First-principles data

gas-phase reaction WF6 + Si(OH)(OSiH3)3 → W(OH)F5 + SiF(OSiH3)3, second reactant: a molecular model of a lone silanol; surface modeled: silica by CCSD(T)//ωB97X-D3(BJ) (remark: not checked against measurements) -> enthalpy of reaction at 298 K -25.9 kJ mol⁻¹
gas-phase reaction CuI + CH<sub>3</sub>CH(CH<sub>3</sub>)OH → Cu(CH<sub>3</sub>CH(CH<sub>3</sub>)O) + HI by ωB97M-V//ωB97X-D3(BJ) (remark: this method missed its lab check on transition metals' reaction enthalpies) -> enthalpy of reaction at 298 K 162.9 kJ mol⁻¹, Gibbs free energy of the products relative to the reactants at 100 °C and 1 bar 168.3 kJ mol⁻¹, Gibbs free energy of the products relative to the reactants at 200 °C and 1 bar 170.1 kJ mol⁻¹, Gibbs free energy of the products relative to the reactants at 300 °C and 1 bar 171.9 kJ mol⁻¹, Gibbs free energy of the products relative to the reactants at 400 °C and 1 bar 173.7 kJ mol⁻¹
gas-phase protolysis WH2Cp2 + PH3 → WH(PH2)Cp2 + H2 by ωB97M-V//ωB97X-D3(BJ) (remark: this method missed its lab check on transition metals' reaction enthalpies) -> enthalpy of reaction at 298 K 2.8 kJ mol⁻¹, Gibbs free energy of the products relative to the reactants at 100 °C and 1 bar 12.9 kJ mol⁻¹, Gibbs free energy of the products relative to the reactants at 200 °C and 1 bar 15.3 kJ mol⁻¹, Gibbs free energy of the products relative to the reactants at 300 °C and 1 bar 17.4 kJ mol⁻¹, Gibbs free energy of the products relative to the reactants at 400 °C and 1 bar 19.3 kJ mol⁻¹
exchange reaction HfHF<sub>3</sub>(g) + BH<sub>3</sub>(g) → HfH<sub>2</sub>F<sub>2</sub>(g) + BH<sub>2</sub>F(g) by CCSD(T)//ωB97X-D3(BJ) (remark: not checked against measurements) -> enthalpy of reaction at 298 K 85.3 kJ mol⁻¹
exchange reaction InCl<sub>3</sub>(g) + SiF<sub>4</sub>(g) → InCl<sub>2</sub>F(g) + SiClF<sub>3</sub>(g) by ωB97M-V//ωB97X-D3(BJ) (remark: not checked against measurements) -> enthalpy of reaction at 298 K 108.3 kJ mol⁻¹, Gibbs free energy of the products relative to the reactants at 100 °C and 1 bar 99.2 kJ mol⁻¹, Gibbs free energy of the products relative to the reactants at 200 °C and 1 bar 96.6 kJ mol⁻¹, Gibbs free energy of the products relative to the reactants at 300 °C and 1 bar 93.9 kJ mol⁻¹, Gibbs free energy of the products relative to the reactants at 400 °C and 1 bar 91.2 kJ mol⁻¹
gas-phase N<sub>2</sub>H<sub>4</sub> addition to Mo((CH<sub>3</sub>)<sub>3</sub>CN)2(N(CH<sub>3</sub>)<sub>2</sub>)2 forming Mo((CH<sub>3</sub>)<sub>3</sub>CNH)((CH<sub>3</sub>)<sub>3</sub>CN)(N(CH<sub>3</sub>)<sub>2</sub>)2(NH<sub>2</sub>NH) by ωB97M-V//ωB97X-D3(BJ) (remark: not checked against measurements) -> enthalpy of reaction at 298 K 17.3 kJ mol⁻¹, Gibbs free energy of the products relative to the reactants at 100 °C and 1 bar 93.6 kJ mol⁻¹, Gibbs free energy of the products relative to the reactants at 200 °C and 1 bar 112.9 kJ mol⁻¹, Gibbs free energy of the products relative to the reactants at 300 °C and 1 bar 131.7 kJ mol⁻¹, Gibbs free energy of the products relative to the reactants at 400 °C and 1 bar 150.1 kJ mol⁻¹
gas-phase protolysis TaH2Cp2(OH) + H2O → TaHCp2(OH)2 + H2 by r²SCAN-D4//ωB97X-D3(BJ) (remark: the same calculation in ωB97M-V missed its lab check on transition metals' reaction enthalpies) -> enthalpy of reaction at 298 K -60.6 kJ mol⁻¹
protonolysis reaction Al(C<sub>2</sub>H<sub>5</sub>)<sub>2</sub>F(g) + HF(g) → Al(C<sub>2</sub>H<sub>5</sub>)F<sub>2</sub>(g) + C<sub>2</sub>H<sub>6</sub>(g) by ωB97M-V//ωB97X-D3(BJ) -> enthalpy of reaction at 298 K -194.2 kJ mol⁻¹, Gibbs free energy of the products relative to the reactants at 100 °C and 1 bar -195.2 kJ mol⁻¹, Gibbs free energy of the products relative to the reactants at 200 °C and 1 bar -195.7 kJ mol⁻¹, Gibbs free energy of the products relative to the reactants at 300 °C and 1 bar -196.0 kJ mol⁻¹, Gibbs free energy of the products relative to the reactants at 400 °C and 1 bar -196.2 kJ mol⁻¹
gas-phase protolysis MoH2Cp2 + (CH3)2NNH2 → MoH(CH3N(CH3)NH)Cp2 + H2 by r²SCAN-D4//ωB97X-D3(BJ) (remark: the same calculation in ωB97M-V missed its lab check on transition metals' reaction enthalpies) -> enthalpy of reaction at 298 K 46.9 kJ mol⁻¹
oxidative addition reaction PtCl2(CO) + GeH4 → PtH(GeH3)Cl2(CO) in the gas phase by PBE0-D3(BJ)//ωB97X-D3(BJ) (remark: the same calculation in ωB97M-V missed its lab check on transition metals' reaction enthalpies; a species has a lower, rearranged form; the bond is only partly broken in the product) -> enthalpy of reaction at 298 K -124.9 kJ mol⁻¹
gas-phase oxygen transfer Ir(Me-amd)(CO)2 + N2O → IrO(Me-amd)(CO)2 + N2, Me-amd: N,N'-dimethylacetamidinate by PW6B95-D3(BJ)//ωB97X-D3(BJ) (remark: the same calculation in ωB97M-V missed its lab check on transition metals' reaction enthalpies) -> enthalpy of reaction at 298 K -2.1 kJ mol⁻¹
exchange reaction GeH<sub>4</sub>(g) + SiH<sub>2</sub>I<sub>2</sub>(g) → GeH<sub>3</sub>I(g) + SiH<sub>3</sub>I(g) by PW6B95-D3(BJ)//ωB97X-D3(BJ) (remark: not checked against measurements) -> enthalpy of reaction at 298 K 1.3 kJ mol⁻¹
gas-phase silylation W((CH3)3CN)2(N(CH3)2)2 + SiH4 → W((CH3)3CN)2(N(CH3)2)(SiH3) + HN(CH3)2 by r²SCAN-D4//ωB97X-D3(BJ) (remark: not checked against measurements) -> enthalpy of reaction at 298 K 46.6 kJ mol⁻¹
protonolysis reaction BBrI<sub>2</sub>(g) + HI(g) → BI<sub>3</sub>(g) + HBr(g) by PBE0-D3(BJ)//ωB97X-D3(BJ) -> enthalpy of reaction at 298 K 12.6 kJ mol⁻¹
the gas-phase ligand exchange AlF3 + SnCl4 → AlClF2 + SnCl3F by PW6B95-D3(BJ)//ωB97X-D3(BJ) (remark: not checked against measurements) -> enthalpy of reaction at 298 K 55.0 kJ mol⁻¹
protonolysis reaction TaF<sub>4</sub>I(g) + HI(g) → TaF<sub>3</sub>I<sub>2</sub>(g) + HF(g) by PBE0-D3(BJ)//ωB97X-D3(BJ) (remark: the same calculation in ωB97M-V missed its lab check on transition metals' reaction enthalpies) -> enthalpy of reaction at 298 K 38.6 kJ mol⁻¹
gas-phase oxidative addition Rh(C<sub>2</sub>H<sub>4</sub>)(acac) + HBr -> RhH(C<sub>2</sub>H<sub>4</sub>)(acac)Br (acac = acetylacetonate), acac: acetylacetonate by ωB97M-V//ωB97X-D3(BJ) (remark: this method missed its lab check on transition metals' reaction enthalpies) -> enthalpy of reaction at 298 K -133.0 kJ mol⁻¹, Gibbs free energy of the products relative to the reactants at 100 °C and 1 bar -77.2 kJ mol⁻¹, Gibbs free energy of the products relative to the reactants at 200 °C and 1 bar -62.0 kJ mol⁻¹, Gibbs free energy of the products relative to the reactants at 300 °C and 1 bar -46.8 kJ mol⁻¹, Gibbs free energy of the products relative to the reactants at 400 °C and 1 bar -31.8 kJ mol⁻¹
the gas-phase oxidative addition RuH2(PF3)3 + CH3CH2I → RuH2(C2H5)I(PF3)3 by PW6B95-D3(BJ)//ωB97X-D3(BJ) (remark: the same calculation in ωB97M-V missed its lab check on transition metals' reaction enthalpies; a species has a lower, rearranged form) -> enthalpy of reaction at 298 K -47.3 kJ mol⁻¹
gas-phase oxidative addition WCp2 + PH3 → WH(PH2)Cp2 by r²SCAN-D4//ωB97X-D3(BJ) (remark: the same calculation in ωB97M-V missed its lab check on transition metals' reaction enthalpies; strong spin-orbit coupling is left out) -> enthalpy of reaction at 298 K -165.7 kJ mol⁻¹
protonolysis reaction SiCl(CH<sub>3</sub>)<sub>3</sub>(g) + CH<sub>3</sub>SH(g) → SiCl(CH<sub>3</sub>)<sub>2</sub>(SCH<sub>3</sub>)(g) + CH<sub>4</sub>(g) by PBE0-D3(BJ)//ωB97X-D3(BJ) -> enthalpy of reaction at 298 K -62.8 kJ mol⁻¹
gas-phase insertion pathway from BCl<sub>3</sub> + SiHCl to BCl<sub>2</sub>SiHCl<sub>2</sub> by CCSD(T)//ωB97X-D3(BJ) -> enthalpy of reaction at 298 K -190.2 kJ mol⁻¹
gas-phase silylation MoO2(acac)2 + SiHCl3 → MoO2(SiCl3)(acac) + Hacac, Hacac: acetylacetone (enol), acac: acetylacetonate by r²SCAN-D4//ωB97X-D3(BJ) (remark: not checked against measurements; a species has a lower, rearranged form) -> enthalpy of reaction at 298 K 95.0 kJ mol⁻¹
the gas-phase oxidative addition Rh(CH2CHCH2)(CO) + HBr → RhH(CH2CHCH2)Br(CO) by PBE0-D3(BJ)//ωB97X-D3(BJ) (remark: the same calculation in ωB97M-V missed its lab check on transition metals' reaction enthalpies) -> enthalpy of reaction at 298 K -127.2 kJ mol⁻¹
protonolysis reaction WOF<sub>4</sub>(g) + CH<sub>3</sub>SH(g) → WO(CH<sub>3</sub>S)F<sub>3</sub>(g) + HF(g) by PW6B95-D3(BJ)//ωB97X-D3(BJ) (remark: the same calculation in ωB97M-V missed its lab check on transition metals' reaction enthalpies) -> enthalpy of reaction at 298 K 46.0 kJ mol⁻¹
gas-phase oxidative addition Ir(C<sub>2</sub>H<sub>4</sub>)(acac) + SiH<sub>2</sub>Cl<sub>2</sub> -> Ir(SiH<sub>2</sub>Cl)(C<sub>2</sub>H<sub>4</sub>)(acac)Cl (acac = acetylacetonate), acac: acetylacetonate by ωB97M-V//ωB97X-D3(BJ) (remark: this method missed its lab check on transition metals' reaction enthalpies) -> enthalpy of reaction at 298 K -189.8 kJ mol⁻¹, Gibbs free energy of the products relative to the reactants at 100 °C and 1 bar -121.0 kJ mol⁻¹, Gibbs free energy of the products relative to the reactants at 200 °C and 1 bar -102.0 kJ mol⁻¹, Gibbs free energy of the products relative to the reactants at 300 °C and 1 bar -83.1 kJ mol⁻¹, Gibbs free energy of the products relative to the reactants at 400 °C and 1 bar -64.3 kJ mol⁻¹
protonolysis reaction Ti(NH<sub>2</sub>)<sub>2</sub>Br<sub>2</sub>(g) + NH<sub>3</sub>(g) → Ti(NH<sub>2</sub>)<sub>3</sub>Br(g) + HBr(g) by r²SCAN-D4//ωB97X-D3(BJ) (remark: the same calculation in ωB97M-V missed its lab check on transition metals' reaction enthalpies) -> enthalpy of reaction at 298 K 82.1 kJ mol⁻¹
gas-phase reaction CoCp2 + SiCl(OSiH3)3 → CoCpCl + Si(OSiH3)3(cyclo[CHCHCHCHCH]), second reactant: a molecular model of a chloride; surface modeled: silica by ωB97M-V//ωB97X-D3(BJ) (remark: not checked against measurements) -> enthalpy of reaction at 298 K 60.4 kJ mol⁻¹, Gibbs free energy of the products relative to the reactants at 100 °C and 1 bar 55.7 kJ mol⁻¹, Gibbs free energy of the products relative to the reactants at 200 °C and 1 bar 54.1 kJ mol⁻¹, Gibbs free energy of the products relative to the reactants at 300 °C and 1 bar 52.5 kJ mol⁻¹, Gibbs free energy of the products relative to the reactants at 400 °C and 1 bar 50.9 kJ mol⁻¹
homogeneous gas reaction CrO<sub>2</sub>Cl<sub>2</sub> + SiH<sub>3</sub> → CrO<sub>2</sub>Cl + SiH<sub>3</sub>Cl (abstraction route) by PBE0-D3(BJ)//ωB97X-D3(BJ) (remark: the same calculation in ωB97M-V missed its lab check on transition metals' reaction enthalpies) -> enthalpy of reaction at 298 K -167.5 kJ mol⁻¹
gas-phase oxidative addition Ru(cod)(CO)2 + HCl → RuH(cod)Cl(CO)2, cod: 1,5-cyclooctadiene by PW6B95-D3(BJ)//ωB97X-D3(BJ) (remark: the same calculation in ωB97M-V missed its lab check on transition metals' reaction enthalpies) -> enthalpy of reaction at 298 K -131.1 kJ mol⁻¹
gas-phase ligand exchange Sn(CH3)4 + Si(CH3)3(N(CH3)2) → Sn(N(CH3)2)(CH3)3 + Si(CH3)4 by PW6B95-D3(BJ)//ωB97X-D3(BJ) (remark: not checked against measurements) -> enthalpy of reaction at 298 K 37.6 kJ mol⁻¹
gas-phase abstraction Ru(CH3)Cp(CO)2 + O → Ru(CH2)Cp(CO)2 + OH by ωB97M-V//ωB97X-D3(BJ) (remark: this method missed its lab check on transition metals' reaction enthalpies) -> enthalpy of reaction at 298 K -13.9 kJ mol⁻¹, Gibbs free energy of the products relative to the reactants at 100 °C and 1 bar -28.4 kJ mol⁻¹, Gibbs free energy of the products relative to the reactants at 200 °C and 1 bar -32.5 kJ mol⁻¹, Gibbs free energy of the products relative to the reactants at 300 °C and 1 bar -36.7 kJ mol⁻¹, Gibbs free energy of the products relative to the reactants at 400 °C and 1 bar -41.0 kJ mol⁻¹
protonolysis reaction Mo(CH<sub>2</sub>CHCH<sub>2</sub>)<sub>4</sub>(g) + HCOOH(g) → Mo(CH<sub>2</sub>CHCH<sub>2</sub>)<sub>3</sub>(HCOO)(g) + CH<sub>3</sub>CHCH<sub>2</sub>(g) by ωB97M-V//ωB97X-D3(BJ) (remark: this method missed its lab check on transition metals' reaction enthalpies) -> enthalpy of reaction at 298 K -93.5 kJ mol⁻¹, Gibbs free energy of the products relative to the reactants at 100 °C and 1 bar -104.9 kJ mol⁻¹, Gibbs free energy of the products relative to the reactants at 200 °C and 1 bar -107.9 kJ mol⁻¹, Gibbs free energy of the products relative to the reactants at 300 °C and 1 bar -110.9 kJ mol⁻¹, Gibbs free energy of the products relative to the reactants at 400 °C and 1 bar -113.8 kJ mol⁻¹